Simulation summary

According to rev-vdW-DF2, hexafluoroacetylacetone (enol) adsorbed on bare Rh(111) (associative (non-dissociative) adsorption at 1.01 nm⁻²) has a d_min(C_ads-Rh_surf) of 2.10 Å.